Calculated properties

We ran r²SCAN with semicore states on an O atom (bonded to 2 In and 2 Zn at 2.07 to 2.19 Å) in melt-quenched amorphous InGaZnO4 (quench rate 270 K/ps) (melt-quench model no. 2, without defects) (remark: such values missed their lab check; a learned potential made the glass) and found that its ¹⁷O quadrupole coupling C_Q (eQV_zz/h) is 3.19 MHz.